ωB97X-D3(BJ) predicts that the gas-phase oxidative addition Ir(acac)(cod) + CH3OH → IrH(CH3O)(acac)(cod) (acac: acetylacetonate, cod: 1,5-cyclooctadiene) (remark: a species has a lower, rearranged form) has an O···H separation in the product after cleavage of this bond of 2.48 Å, a residual O···H Mayer bond order in the product after cleavage of that bond of 0.00, an interatomic distance R(Ir-O) of the newly created bond in the product of 2.00 Å, a Mayer bond order of the product's new iridium–oxygen bond of 0.71, an interatomic distance R(Ir-H) of the newly created bond in the product of 1.56 Å and a Mayer bond order of the product's new iridium–hydrogen bond of 0.87.